DFT results

DFT-PBEsol gives MoRu2Al (Fm-3m) a lowest q = 0 optical phonon frequency ν_opt (minus sign if imaginary) of 150.7 cm^-1.
DFT-PBE predicts that SnC7 (R3) has a lowest q = 0 optical phonon frequency ν_opt (minus sign if imaginary) of -236.8 cm^-1.
DFT-PBEsol predicts that trigonal Ga3AlN4 (gallium aluminum nitride) (P3m1) has a lowest q = 0 optical phonon frequency ν_opt (minus sign if imaginary) of 106.5 cm^-1.
DFT-PBEsol predicts that Hg3STe2 (P3m1) (+1.5% uniaxial strain along [0001], other dimensions held) has a lowest q = 0 optical phonon frequency ν_opt (minus sign if imaginary) of 19.26 cm^-1.
PET-OMAD-S (machine-learned potential) predicts that ZnGeN2 (P3m1) (+2.4% uniaxial strain along [11-20], other dimensions held) has a lowest q = 0 optical phonon frequency ν_opt (minus sign if imaginary) of 118.7 cm^-1.
DFT-PBEsol gives hexagonal Zn2InAlO5 (zinc indium aluminum oxide) (P63/mmc) a lowest q = 0 optical phonon frequency ν_opt (minus sign if imaginary) of 38.36 cm^-1, a mean electronic dielectric constant ε_∞ of 4.248, a directionally averaged long-wavelength refractive index of 2.061 and an optical birefringence (extraordinary minus ordinary) of -0.028.
PBE+D3(BJ) gives orthorhombic stannous oxide (Pmn21) a lowest q = 0 optical phonon frequency ν_opt (minus sign if imaginary) of 95.76 cm^-1, a mean electronic dielectric constant ε_∞ of 7.473 and a directionally averaged long-wavelength refractive index of 2.734. Experimentally, SnO (P4/nmm) has a refractive index of 2.78 (at 589 nm).
PET-OMAD-S (machine-learned potential) gives orthorhombic TaNbAsSb (Imm2) a lowest q = 0 optical phonon frequency ν_opt (minus sign if imaginary) of 112.9 cm^-1.